Computed values

| crystal | case | functional | remark | result |
|---|---|---|---|---|
| amorphous Al2O3 with 7.2 OH per nm² | F atom (bonded to Mo, and to Al of the surface) of intact adsorbed MoF6, coverage 0.90 per nm² | PBEsol ΔSCF on r2SCAN+rVV10 geometries | not checked against measurements; one small patch, and a learned potential made the glass; the surface is metastable, as it has a lower form; includes a rearrangement of the slab; at best metastable, as a reacted form is lower; a bond of the surface opens | core-level F 1s binding-energy shift (relative to F bonded to Mo in gaseous MoF6) -2.76 eV |
| fully H-covered Si(110) (one terminal H per top Si) | F atom (bonded to Si of the surface; one of 2 alike) of reacted XeF2 (split into Xe (with no bond to the surface) and 2 × F (on Si)), coverage 0.80 per nm² | PBEsol ΔSCF on r2SCAN+rVV10 geometries | not checked against measurements; other products may be lower | core-level F 1s binding-energy shift (relative to F bonded to Xe in gaseous XeF2) -1.46 eV |
| bare monoclinic HfO2(001) | F atom (in F5W; bonded to W; one of 2 alike) of reacted WF6 (split into F5OW (with O from the slab, on Hf) and F (on Hf)), coverage 0.95 per nm² | HSE06 ΔSCF on r2SCAN+rVV10 geometries | not checked against measurements; the surface is metastable, as it has a lower form; other products may be lower; less sure, as electrons probably drifted into a level that the hole pulls down | core-level F 1s binding-energy shift (relative to F bonded to W in gaseous WF6) -1.08 eV |
| α-quartz SiO2 | sulfur–fluorine complex (S_O–F_O), charge -1, atom: F with 1 Si at 1.68 Å, part of the defect | HSE06 ΔSCF on r2SCAN geometries | such values missed their lab check, which had only other elements | core-level F 1s binding-energy shift (relative to F on O's site at charge +1) -6.63 eV |